Calculated properties

| Compound | Space group | Theory | Remark | Energy of mixing from KBi4O6I and NaBi4O6I in the P6/mmm structure [meV/atom] |
|---|---|---|---|---|
| KNaBi8O12I2 | Immm, #71 | DFT (PBEsol) | doubtful: the cell and its end members may not have kept one structure | 0.111 |